Computed values

- Ti2V3C4 [#12]: r2SCAN average volume per atom 10 Å^3/atom
- RuPdO2 [#166]: vdW-DF-cx average volume per atom 11 Å^3/atom